Calculated properties

Crystal, Symmetry, Case, Method, Remark, Result
α-cristobalite SiO2(101) with 4.9 single silanols per nm², -, "band of the O-H stretch of OH bonded to Si (one mode per cell) at the reacting site before the step O-SiMe3* + MoO2Cl2 → O-MoO2Cl* + SiMe3Cl (earlier: SiMe3(NMe2) binds at O-H and loses NMe2 as HNMe2), 1.6 nm² cell", DFT-PBEsol, such values missed their lab check in r2SCAN+rVV10, harmonic wavenumber 3651 cm⁻¹
the gas-phase protolysis TaH2Cl3 + H2 → TaH3Cl2 + HCl, -, -, transition-state theory with Eckart tunneling on PW6B95-D3(BJ)//ωB97X-D3(BJ), the same calculation in ωB97M-V missed its lab check on rates, "log10 k at 100 °C (high-pressure limit, k in cm³ molecule⁻¹ s⁻¹) -30.6; log10 k at 200 °C (high-pressure limit, k in cm³ molecule⁻¹ s⁻¹) -26.5; log10 k at 300 °C (high-pressure limit, k in cm³ molecule⁻¹ s⁻¹) -23.8; log10 k at 400 °C (high-pressure limit, k in cm³ molecule⁻¹ s⁻¹) -21.9"
zinc blende Si0.5Ge0.5, -, "Ag atom occupying a Si lattice site (Ag_Si), ordered compound, not a random alloy, M_tot(q = -1) = 2 μB, M_tot(q = -2) = 1 μB", HSE06 + one-dimensional multiphonon theory, "the spin is unsure; from an extrapolated curve; such values missed their lab check badly, and real capture can be far faster", "direct nonradiative multiphonon electron capture cross section at room temperature, initial charge state -1 2.5e-18 cm²; direct nonradiative multiphonon electron capture cross section at T = 150 K, initial charge state -1 5.8e-19 cm²; direct nonradiative multiphonon electron capture cross section at T = 450 K, initial charge state -1 4.3e-18 cm²; electron capture coefficient Cn at room temperature by direct multiphonon capture, initial charge state -1 5.1e-11 cm³/s; apparent activation energy for thermally activated electron capture, from σn(T) near 300 K, capture at charge -1 0.04 eV"
uncovered (0001) face of titanium, -, "C atom (in C2H5S; bonded to 2 H, C and S) of reacted EtSH (split into C2H5S (on Ti) and H (on Ti)), coverage 0.84 × 10¹⁴ cm⁻²", r2SCAN on r2SCAN+rVV10 geometries, other products may be lower, "ground-state partial charge on C from Bader analysis -0.06 e; C Bader charge (core-hole state, incl. hole charge) -1.06 e; Bader electrons gained by the adsorbate upon core-hole creation (overestimates the charge transfer) 0.76"
oxidative attack of peracetic acid on the Si–Ge bond of Si(GeH3)(SiH3)(OH)–GeH3 (a cluster mimicking SiGe) in aqueous medium, -, "3 extra explicit H2O, [etchant] = 1 M, multistep oxidation pathway", ωB97M-V/C-PCM//B3LYP-D4, this method missed its lab check; a structure keeps a stray imaginary mode, Gibbs free energy change from the separated reactants to the product complex at 25 °C -427.1 kJ/mol
the reaction CH3CH(CH3)NCCH3* → CH3CH(CH2)NCCH3* + H* on Co/Si-terminated CoSi2(110), -, -, r2SCAN+rVV10//rev-vdW-DF2, the same calculation in rev-vdW-DF2 missed its lab check, activation barrier relative to the adsorbed reactant 0.82 eV
gas-phase ion-pair formation e⁻ + AlCl2(NHtBu) → AlCl2⁻ + NHtBu⁺ (rearranged) + e⁻, -, -, CCSD(T)//ωB97X-D3(BJ), not checked against measurements, reaction threshold energy from thermochemistry at 0 K 7.04 eV
the reaction Cu(vtms)* → Cu* + vtms* on Al/Cu-terminated η2-CuAl(001) (axes b < c < a), -, "vtms: vinyltrimethylsilane, SiC5H12", optB88-vdW//rev-vdW-DF2, this method puts whole depositions too far uphill, reaction energy for separately adsorbed reactants and products -0.27 eV
reaction SiN(C(CH3)(NCH3))(CH3)* → Me-amd* + Si* on Ni/Si-terminated NiSi(010) (axes b < a < c), -, "Me-amd: N,N'-dimethylacetamidinate", r2SCAN+rVV10//rev-vdW-DF2, not checked against measurements, reaction energy for separately adsorbed reactants and products -0.53 eV
alpha-GaN, -, "Be-Si pair (Be_Ga–Si_Ga), charge 0, atom: Be with 4 N at 1.77 to 2.02 Å, part of the defect", r2SCAN ΔSCF, "such values missed their lab check, which had only other elements; functionals differ on Be's initial-state shifts", Be 1s initial-state CLS vs. Be_Ga (q = -1) 0.51 eV; final-state screening term in ΔEB(Be 1s) relative to Be_Ga(q = -1) 0.10 eV
tetragonal HfSiO4, "I41/amd, #141", "Sn atom occupying a Hf lattice site (Sn_Hf), μ_tot(q = 0) = 0 μB, μ_tot(q = -1) = 1 μB", HISS, one charge is never the lowest (negative U), "generalized coordinate change ΔQ, charge states 0/-1 2.11 amu^½ Å; maximum displacement of any atom between the q = 0 and q = -1 geometries 0.13 Å"
bare Co(0001), -, "C atom (bonded to H, 2 C and Ru; C-C 1.42 Å, C-Ru 2.20 Å; one of 6 alike) of intact adsorbed (benzene)(1,3-cyclohexadiene)ruthenium, coverage 1.19 per nm²", r2SCAN ΔSCF on r2SCAN+rVV10 geometries, "not checked against measurements; partly dissociated, with a bond stretched by over 18%", "initial-state part of the C 1s shift (relative to C bonded to H, 2 C and Ru in gaseous Ru(C6H6)(chd), a mean over 6 such atoms, after adding the adsorbate-free surface's work function) 1.68 eV"